DFT results

1. HfO2 [Pca21], F on O's site next to Mg on Hf's site, charge 0, spin 1/2, on the O site with 3 Hf at a mean 2.10 Å, about C1 symmetry: PBEsol on HSE06 geometries (remark: this charge is never the stable one; the electron may be partly the host's own) total spin-up minus spin-down population of the F atoms 0.00 electrons, total spin-up minus spin-down population of the Hf atoms -0.02 electrons, total spin-up minus spin-down population of the Mg atoms 0.00 electrons, total spin-up minus spin-down population of the O atoms 1.03 electrons
2. α-quartz GeO2 [#152], Si–F defect pair (SiGe–FO), charge 0, spin 1/2, about C1 symmetry: DD-PBE0 on HSE06 geometries (remark: this charge is never the stable one) total spin-up minus spin-down population of the F atoms 0.09 electrons, total spin-up minus spin-down population of the Ge atoms 0.53 electrons, total spin-up minus spin-down population of the O atoms 0.38 electrons, total spin-up minus spin-down population of the Si atoms 0.00 electrons
3. hexagonal La2O3 [#164], Zr–F defect pair (ZrLa–FO), charge -1, spin 1/2, on the O site with 6 La at a mean 2.73 Å, about C1 symmetry: DD-PBE0 on HSE06 geometries (remark: the cell is far too small for this state) total spin-up minus spin-down population of the F atoms 0.00 electrons, total spin-up minus spin-down population of the La atoms 0.54 electrons, total spin-up minus spin-down population of the O atoms 0.46 electrons, total spin-up minus spin-down population of the Zr atoms 0.00 electrons